Q: What does r²SCAN+rVV10 give for Pt on Cd's site in zinc-blende CdTe (F-43m)?
A: The distance from the Pt atom to its nearest neighbour, Te (charge 0) is 2.63 Å, the displacement of the Pt atom from the lattice site (charge 0) is 0.19 Å, the distance from the Pt atom to its nearest neighbour, Te (charge -1) is 2.64 Å and the displacement of the Pt atom from the lattice site (charge -1) is 0.05 Å.